Task: estimate the r2SCAN+rVV10 result for Hf$_{0.5}$Zr$_{0.5}$O$_2$:Mg,W (6.25 and 6.25 cat%, respectively) in the monoclinic P21/c phase (stress-free, one quasi-random Hf14Zr14Mg2W2O64 cell) (remark: not checked against measurements).
Answer: Hill average of the bulk modulus, K$_H$ 173 GPa and shear modulus (Voigt–Reuss–Hill average) 91 GPa

Q: What does PW6B95-D3(BJ)//ωB97X-D3(BJ) give for the gas-phase oxygen transfer MoBr4 + N2O → MoOBr4 + N2 (remark: the same calculation in ωB97M-V missed its lab check on transition metals' reaction enthalpies)?
A: The ΔH of reaction at 298 K is -238.1 kJ mol⁻¹.

Q: What does r2SCAN with a full core hole give for an O atom (of a hydroxyl; neighbours Ga at 1.88 Å (which has 4 O), In at 2.15 Å (6 O); H at 0.975 Å; 0.98 Å from the defect) at interstitial H (charge +1; as a hydroxyl; nearest metals Ga at 2.4 Å, Ga at 2.6 Å, In at 2.7 Å, Ga at 2.8 Å and Ga at 3.0 Å) in amorphous oxide with a metal composition of In:Ga:Zn = 2:3:1 (1 eV broadening, energy scale calibrated to ZnO's measured peak) (remark: not checked against measurements; a learned potential made the glass)?
A: The X-ray absorption cross section at the single peak of the oxygen K edge is 1.42 Mb.

Q: What does r2SCAN meta-GGA give for the B-As pair (BGa–AsGa) in GaAs (charge +2, atom: B with 4 As at 2.15 to 2.20 Å, part of the defect)?
A: The B Bader charge q (ground state) is 0.23 e.

Task: estimate the LAK on r2SCAN geometries result for a Ga atom (neighbours O at 1.81, 1.82, 1.89 and 1.95 Å; nearest metal In at 3.16 Å; 2.56 Å from the defect) at interstitial H (charge +1; as a hydroxyl; nearest metals Ga at 2.4 Å, Ga at 2.5 Å, Ga at 2.6 Å, In at 2.8 Å and Ga at 2.8 Å) in amorphous ternary oxide containing indium and gallium in a mole ratio of 1 to 5 (remark: such values missed their lab check; a learned potential made the glass).
Answer: ⁷¹Ga quadrupolar coupling constant C_Q -26.6 MHz and EFG asymmetry parameter η 0.76

Q: What does r2SCAN with HSE06 band edges give for Ir on Ba's site in tetragonal BaTiO3 (space group P4mm) (remark: the perfect host is probably unstable at 0 K; a charge may not be stable)?
A: The zero-phonon line (ZPL) for electron capture at q = +2 is 1.94 eV, the lattice reorganization energy λ (e⁻ capture, initial q = +2) is 0.78 eV, the mean phonon energy E$_{ph}$ for capture of an electron by the +2 charge state is 65 meV, the S (Huang–Rhys, lower bound) for e⁻ capture at q = +2 is 12.0, the classical barrier height E$_b$ for radiationless electron capture at defect charge +2 is 0.43 eV and the emission linewidth at room temperature for electron capture by the +2 charge state is 0.57 eV.

Q: What does RPBE give for Si diffusion along the [1-100] symmetric tilt boundary with a (11-21) boundary plane in hcp Ru (remark: the same calculation in r2SCAN missed its lab check)?
A: The solute segregation energy from the preferred site in bulk ruthenium (negative for binding) is -0.71 eV.

Q: What does r2SCAN with semicore states give for an O atom (bonded to 2 Ga and 1 Zn at 1.88 to 1.94 Å) in amorphous ternary oxide containing gallium and zinc in a mole ratio of 2 to 1 (defect-free, quenched sample 6) (remark: such values missed their lab check; a learned potential made the glass)?
A: The nuclear quadrupole coupling constant C_Q of ¹⁷O is 6.23 MHz.

Task: estimate the r2SCAN ΔSCF result for an O atom (of a hydroxyl; neighbours In at 2.14 Å (which has 5 O), In at 2.30 Å (5 O), In at 2.34 Å (5 O); H at 0.991 Å; 0.99 Å from the defect) at an O vacancy holding two H (charge +2; as one H on metal and a hydroxyl; the missing O was bonded to 4 In; nearest metals In at 2.1 Å, In at 2.3 Å, In at 2.5 Å, In at 2.6 Å and Ga at 3.3 Å) in amorphous oxide with a metal composition of In:Ga:Zn = 4:1:1 (remark: a learned potential made the glass; without the cell's charged background, about 0.2 eV higher per unit of positive charge).
Answer: O 1s binding energy relative to the average for oxygen in the defect-free film 1.75 eV

Q: What does r2SCAN+rVV10 give for polar Pca2₁ ZrO$_2$ with cation-site fractions of 3.12% Al and 3.12% V (stress-free, one quasi-random Zr30AlVO64 cell, uniform polarization reversal through the tetragonal structure)?
A: The V‡ per cation site is 33.91 Å^3 and the computed bandgap energy (at the transition state) is 2.5 eV.

Q: What does HSE06-D3(BJ)//r2SCAN+rVV10 with a ωB97M-V cluster correction give for the etch step (*O)3Si(OH) + H2O(g) + H2O(g) → (*O)2Si(OH)2 + *OH + H2O(g) (H2O breaking the Si-O back bond, with a second H2O as the proton's relay) on amorphous SiO2 with 1.4 free OH per nm² (at the Si that starts bonded to O at 1.62, O at 1.64, O at 1.64 and O at 1.66 Å, whose 1.66 Å bond breaks, 1.45 nm² cell) (remark: not checked against measurements; one patch of a glass that a learned potential made; one site of one small amorphous model; the surface is metastable, as it has a lower form)?
A: The total binding energy of the two coadsorbed reactants relative to the free molecules and surface (negative if bound) is -1.82 eV, the E(separated products) − E(separated reactants) is -1.91 eV, the E(adsorbed products) − E(separated reactants) is -2.31 eV and the desorption energy E$_{des}$ of the volatile product is 0.39 eV.

Task: estimate the HSE06 hybrid DFT result for the Ge-C pair (GeAl–CO) in sapphire (Al$_2$O$_3$) (in its lowest form at each charge) (remark: not checked against measurements).
Answer: ΔE$_f$ (q = -1, E$_F$ = E$_{VBM}$) at a hydrostatic volume change ΔV/V$_0$ = -1.5% 220 meV, ΔE$_f$ (q = -1, E$_F$ = E$_{VBM}$) at a hydrostatic volume change ΔV/V$_0$ = +1.5% -217 meV, change in defect formation energy at -2% biaxial strain in the (001) plane for charge state -1, with the Fermi level at the VBM 460 meV, change in defect formation energy at +2% biaxial strain in the (001) plane for charge state -1, with the Fermi level at the VBM -654 meV, strain-induced shift in formation energy for the lowest-energy defect orientation, uniaxial stress along [100], -1% strain, q = -1, E$_F$ = E$_{VBM}$ 61 meV and strain-induced shift in formation energy for the lowest-energy defect orientation, uniaxial stress along [100], +1% strain, q = -1, E$_F$ = E$_{VBM}$ -140 meV

Q: What does a collision-limit estimate on ωB97M-V//PBE0-D3(BJ) give for the gas-phase reaction ZnCl2(NCMe) → ZnCl2 + MeCN (NCMe: acetonitrile) (remark: not checked against measurements)?
A: The log10 of the upper-bound first-order rate constant (s⁻¹) in the high-pressure limit at 200 °C is 9.2, the log10 of the upper-bound first-order rate constant (s⁻¹) in the high-pressure limit at 300 °C is 10.3 and the log10 of the upper-bound first-order rate constant (s⁻¹) in the high-pressure limit at 400 °C is 11.1.

Task: estimate the r2SCAN+rVV10//rev-vdW-DF2 result for CH$_2$N* on Al-terminated Ni$_2$Al$_3$(10-11) (remark: the same calculation in rev-vdW-DF2 missed its lab check).
Answer: E$_f$ [CH$_4$(g)/NH$_3$(g)/H$_2$(g) reference] 0.24 eV

Task: estimate the r2SCAN meta-GGA result for B_i in amorphous W$_{64}$B$_{20}$N$_{16}$ (relaxed from the largest voids, mean over sites) (remark: this method missed its lab check; a learned potential made the glass; the glass settled further at some sites; single hops understate the barrier to diffusion).
Answer: minimum single-hop barrier 1.31 eV and solution energy at the saddle point of the lowest-barrier hop, relative to bulk B 1.07 eV

Task: estimate the r2SCAN meta-GGA result for an In substitutional on C (InC) in Ta$_2$C (space group No. 164).
Answer: q$_{Bader}$(In) -0.64 e, atomic magnetic moment of indium 0 μ_B, trace of the relaxation volume tensor 19.5 Å^3, closest In-Ta contact 2.51 Å and closest In-C contact 3.14 Å

Task: estimate the r2SCAN+rVV10 result for the etch step (*N)(*O)2SiF + HF(g) → (*N)(*O)SiF2 + *OH (HF breaking the Si-O back bond, with a neighbouring group of the surface as the proton's relay) on amorphous Si$_2$N$_2$O with NH$_2$, OH and NH surface densities of 1.7, 3.4 and 3.4 nm⁻², respectively (at the Si that starts bonded to F at 1.59, O at 1.62, O at 1.62 and N at 1.70 Å, whose 1.62 Å bond breaks, 1.18 nm² cell) (remark: its edge-sharing tetrahedra may be unusually reactive; one patch of a glass that a learned potential made; one site of one small amorphous model; the surface is metastable, as it has a lower form).
Answer: zero-point term in the energy of reaction, referenced to the separated reactants 0.09 eV

Task: estimate the RPBE + transition-state theory with a kT/h prefactor result for near-interface Si dangling bond (back bonds: 2 Si, 1 O) in SiO$_2$ on Si(001) (1.2 Å into the Si from interface 1, total charge 0, reaction: Si-H + NH3 → Si-NH2 + H2) (remark: one path at one site in one model; not checked against measurements).
Answer: log10 of the ZPE-corrected forward rate constant in s⁻¹ at 125 °C 2.3, log10 of the ZPE-corrected forward rate constant in s⁻¹ at 400 °C 6.9, log10 k$_r$ (s⁻¹, ZPE-corrected, T = 125 °C) 2.7 and log10 k$_r$ (s⁻¹, ZPE-corrected, T = 400 °C) 7.1

Q: What does rev-vdW-DF2 give for an ordered monolayer of the carboxylic acid C12H22O2 (R-COOH → RCOO* + H*, R = undec-10-enyl, H* on a surface anion) on clean rutile TiO$_2$(110) (5.23 molecules per nm², 2 per cell) (remark: this kind of calculation missed its lab check; sensitive to the slab's thickness; not every molecule is bonded to the surface; protons moved, so the layer isn't quite the equation's product)?
A: The monolayer thickness (top atom of the uncoated surface to top atom of the molecules, excluding H) is 14.5 Å.

Task: estimate the LAK on r2SCAN geometries result for an O atom (bonded to 3 In and 1 Ga at 1.97 to 2.27 Å) in amorphous ternary oxide containing indium and gallium in a mole ratio of 1 to 1 (defect-free, quenched sample 7) (remark: such values missed their lab check; a learned potential made the glass).
Answer: nuclear quadrupole coupling constant C_Q of ¹⁷O 1.12 MHz

Task: estimate the PBEsol + non-self-consistent spin-orbit coupling on rescaled r2SCAN geometries result for a free-standing 0.81 nm thick (101) film of Al$_3$Hf (space group No. 139) (D022 structure, 9 atomic layers, both faces Al-terminated and cut 0.90 Å above the next Al layer, 300 K, current along [1-1-1]) (remark: not checked against measurements; partly reconstructed from the ideal cut).
Answer: ballistic conductance normalised to width 3.12 G₀/nm, Sharvin conductance per unit cross section G$_{Sh}$/A 0.300 ×10¹⁵ S/m², per-area ballistic conductance ratio (G/A)/(G/A)_bulk 0.626 and σ/σ$_{bulk}$ (same constant τ) 0.472

Task: estimate the r2SCAN+rVV10 result for the reaction 1/2 Cl2(g) → Cl(surface) on initially bare Si0.5Ge0.5(100), with buckled dimers (p(2×2)), after adsorbing 6.5 Cl per nm² (1.23 nm² cell) (remark: this method missed its lab check on metals; one random arrangement of the alloy).
Answer: avg. reaction energy, zero to current coverage -2.53 eV and ΔE$_r$ averaged over the coverage interval starting at 4.9 nm⁻² and ending at this coverage -2.47 eV

Q: What does detailed balance with unit sticking on rev-vdW-DF2 give for AlF$_3$ adsorbed on Al-terminated D023-ZrAl$_3$(110) (remark: this method missed its lab check on binding energies)?
A: The log₁₀ of the desorption rate coefficient in s⁻¹ at 200 °C is -7.0, the log₁₀ of the desorption rate coefficient in s⁻¹ at 300 °C is -2.9 and the log₁₀ of the desorption rate coefficient in s⁻¹ at 400 °C is 0.0.

Task: estimate the HISS result for an Al substitutional on Ge (AlGe) in rutile GeO$_2$ (space group No. 136) (net spin 1 μB at charge 0 and 0 μB at charge -1) (remark: such values missed their lab check).
Answer: effective mode energy in charge state 0, one-dimensional 0/-1 configuration coordinate 41 meV, Franck–Condon energy E$_{FC}$ in final charge state -1, from the ground-state geometry of initial charge state 0 1.60 eV, S (q = -1, from the q = 0 geometry) 32, effective mode energy in charge state -1, one-dimensional 0/-1 configuration coordinate 45 meV and emission linewidth at 0 K for electron capture by the 0 charge state 0.67 eV